Computed values

| compound | space group | system | method | electron affinity [eV] |
|---|---|---|---|---|
| monoclinic VTaO₅ | P2₁/m, No. 11 | (010)-oriented surface, 7.5-Å-thick slab | r2SCAN+rVV10 | 4.95 |